Calculated properties

Formula & Symmetry & Case & lab value & Functional & Remark & Result \\
\hline
In$_{2}$SeS & P$\bar{6}$m2 & - & - & LDA & - & shear modulus (VRH average) 16.72 GPa; Hill-averaged Young's modulus 42.73 GPa; elastic stiffness c11 77.36 GPa; elastic stiffness c12 27.58 GPa; elastic stiffness c13 16.56 GPa \\
InAlN$_{2}$ & P3m1 & - & - & PBEsol & - & shear modulus (VRH average) 72.48 GPa; Hill-averaged Young's modulus 189.3 GPa; elastic stiffness c11 261.8 GPa; elastic stiffness c12 110.9 GPa; elastic stiffness c13 101.8 GPa \\
Al$_{3}$NP$_{2}$ & P3m1 & - & - & r²SCAN & - & shear modulus (VRH average) 55.25 GPa; Hill-averaged Young's modulus 141.6 GPa; elastic stiffness c11 176.8 GPa; elastic stiffness c12 69.65 GPa; elastic stiffness c13 58.40 GPa \\
Al$_{3}$P$_{2}$As & P3m1 & - & - & PET-OMat-S (machine-learned potential) & - & shear modulus (VRH average) 44.36 GPa; Hill-averaged Young's modulus 111.6 GPa; elastic stiffness c11 144.2 GPa; elastic stiffness c12 47.47 GPa; elastic stiffness c13 38.39 GPa; elastic stiffness c33 153.5 GPa \\
Mn$_{4}$CoP & P4/mcc & - & - & MACE-MPA-0 (machine-learned potential) & - & shear modulus (VRH average) 61.70 GPa; Hill-averaged Young's modulus 165.0 GPa; elastic stiffness c11 244.8 GPa; elastic stiffness c12 159.8 GPa; elastic stiffness c13 107.4 GPa; elastic stiffness c33 280.8 GPa \\
BaCo$_{2}$ZrO$_{6}$ & P4/mmm & - & - & SevenNet-0 (machine-learned potential) & - & shear modulus (VRH average) 29.11 GPa; Hill-averaged Young's modulus 81.49 GPa; elastic stiffness c11 206.5 GPa; elastic stiffness c12 75.92 GPa; elastic stiffness c13 105.9 GPa; elastic stiffness c33 242.9 GPa \\
InAlPSb & P3m1 & - & - & PBE+D3(BJ) & - & shear modulus (VRH average) 29.12 GPa; Hill-averaged Young's modulus 74.79 GPa; elastic stiffness c11 101.4 GPa; elastic stiffness c12 40.50 GPa; elastic stiffness c13 28.29 GPa \\
Ta$_{4}$Nb$_{3}$C$_{7}$ & R$\bar{3}$m & - & - & PET-OMat-S (machine-learned potential) & - & shear modulus (VRH average) 169.8 GPa; Hill-averaged Young's modulus 428.8 GPa; elastic stiffness c11 516.4 GPa; elastic stiffness c12 176.4 GPa; elastic stiffness c13 212.5 GPa; elastic stiffness c33 479.8 GPa \\
MgCd$_{3}$O$_{4}$ & P3m1 & - & - & PBE & - & shear modulus (VRH average) 22.44 GPa; Hill-averaged Young's modulus 62.42 GPa; elastic stiffness c11 121.5 GPa; elastic stiffness c12 76.77 GPa; elastic stiffness c13 80.44 GPa \\
hexagonal KSn2AsBr2 & P-6m2 & - & - & PBEsol & - & shear modulus (VRH average) 12.93 GPa; Hill-averaged Young's modulus 34.06 GPa; elastic stiffness c11 39.37 GPa; elastic stiffness c12 22.03 GPa; elastic stiffness c13 25.87 GPa; elastic stiffness c33 63.00 GPa \\
Fe$_{3}$MnB$_{2}$ & Fmm2 & - & - & PET-OMat-S (machine-learned potential) & - & shear modulus (VRH average) 125.7 GPa; Hill-averaged Young's modulus 297.1 GPa; ν$_{H}$ 0.181; longitudinal wave velocity of the polycrystalline aggregate 6.569 km s⁻¹; transverse elastic wave velocity in the polycrystal 4.098 km s⁻¹; Debye temperature from elastic constants 645.7 K \\
Y$_{3}$Sc$_{3}$FeSb$_{2}$ & Amm2 & - & - & PET-OMat-S (machine-learned potential) & - & shear modulus (VRH average) 33.49 GPa; Hill-averaged Young's modulus 85.14 GPa; ν$_{H}$ 0.271; longitudinal wave velocity of the polycrystalline aggregate 4.499 km s⁻¹; transverse elastic wave velocity in the polycrystal 2.521 km s⁻¹; Debye temperature from elastic constants 287.4 K \\
PbB2GeO6 & R-3 & - & - & SevenNet-0 (machine-learned potential) & - & shear modulus (VRH average) 49.21 GPa; Hill-averaged Young's modulus 129.3 GPa; elastic stiffness c11 253.0 GPa; elastic stiffness c12 85.70 GPa; elastic stiffness c13 82.56 GPa; elastic stiffness c33 116.7 GPa \\
InGaN$_{2}$ & P4/mmm & with the lattice vectors of InScN$_{2}$ & - & PBEsol & - & shear modulus (VRH average) 88.26 GPa; Hill-averaged Young's modulus 218.6 GPa; elastic stiffness c11 297.0 GPa; elastic stiffness c12 25.32 GPa; elastic stiffness c13 105.9 GPa; elastic stiffness c33 188.8 GPa \\
FeCo$_{2}$Ni & P$\bar{6}$m2 & - & - & EAM (force field) & - & shear modulus (VRH average) 56.65 GPa; Hill-averaged Young's modulus 152.6 GPa; elastic stiffness c11 247.2 GPa; elastic stiffness c12 157.6 GPa; elastic stiffness c13 94.06 GPa; elastic stiffness c33 306.2 GPa \\
perovskite-type LaRh$_{3}$B & - & under 4 GPa pressure & - & PET-OMat-S (machine-learned potential) & - & shear modulus (VRH average) 81.10 GPa; Hill-averaged Young's modulus 212.1 GPa; elastic stiffness c11 318.9 GPa; elastic stiffness c12 116.1 GPa; elastic stiffness c44 69.80 GPa; ν$_{H}$ 0.308 \\
In2GaPAs2 & Cm & - & - & PBEsol & - & shear modulus (VRH average) 32.37 GPa; Hill-averaged Young's modulus 82.82 GPa; ν$_{H}$ 0.279; Vickers hardness H$_{V}$ from an empirical formula 4.889 GPa; longitudinal wave velocity of the polycrystalline aggregate 4.488 km s⁻¹; transverse elastic wave velocity in the polycrystal 2.484 km s⁻¹ \\
MoIr$_{9}$ & P$\bar{6}$m2 & - & - & GFN1-xTB (tight binding) & - & shear modulus (VRH average) 53.78 GPa; Hill-averaged Young's modulus 147.3 GPa; elastic stiffness c11 333.1 GPa; elastic stiffness c12 90.03 GPa; elastic stiffness c13 148.6 GPa; elastic stiffness c33 254.4 GPa \\
VNiSi & F$\bar{4}$3m & - & - & SevenNet-l3i5 (machine-learned potential) & - & shear modulus (VRH average) 50.53 GPa; Hill-averaged Young's modulus 142.5 GPa; elastic stiffness c11 318.3 GPa; elastic stiffness c12 239.0 GPa; elastic stiffness c44 59.43 GPa \\
Nb$_{4}$Ag & I4/mmm & - & - & SevenNet-l3i5 (machine-learned potential) & doubtful: it relaxed to a cell whose proportions differ from the given one's by over 8% & shear modulus (VRH average) 35.78 GPa; Hill-averaged Young's modulus 100.3 GPa; elastic stiffness c11 201.1 GPa; elastic stiffness c12 152.1 GPa; elastic stiffness c13 153.6 GPa; elastic stiffness c33 200.9 GPa \\
ZrSi3O8 & P2/m & - & - & PET-MAD-S 1.6+D3(BJ) (machine-learned potential) & - & shear modulus (VRH average) 176.0 GPa; Hill-averaged Young's modulus 434.1 GPa; ν$_{H}$ 0.233; longitudinal wave velocity of the polycrystalline aggregate 10.36 km s⁻¹; transverse elastic wave velocity in the polycrystal 6.111 km s⁻¹; Debye temperature from elastic constants 972.4 K \\
trigonal Te & - & - & shear modulus 16.7 GPa (polycrystal, 298 K), Young's modulus 41 GPa, C11 32.57 GPa (trigonal, single crystal, 298 K), C12 8.6 GPa (trigonal, adiabatic), C13 24.5 GPa (single crystal), C33 71 GPa (single crystal) & PBE+D3 & - & shear modulus (VRH average) 22.71 GPa; Hill-averaged Young's modulus 55.47 GPa; elastic stiffness c11 52.23 GPa; elastic stiffness c12 11.65 GPa; elastic stiffness c13 27.58 GPa; elastic stiffness c33 74.92 GPa \\
Mg$_{3}$RuC$_{4}$ & Immm & - & - & MACE-MPA-0 (machine-learned potential) & - & shear modulus (VRH average) 53.62 GPa; Hill-averaged Young's modulus 137.7 GPa \\
PtTi$_{3}$Si$_{4}$ & Amm2 & - & - & MACE-MPA-0 (machine-learned potential) & - & shear modulus (VRH average) 49.10 GPa; Hill-averaged Young's modulus 130.1 GPa; ν$_{H}$ 0.325; longitudinal wave velocity of the polycrystalline aggregate 5.364 km s⁻¹; transverse elastic wave velocity in the polycrystal 2.734 km s⁻¹; Debye temperature from elastic constants 376.2 K \\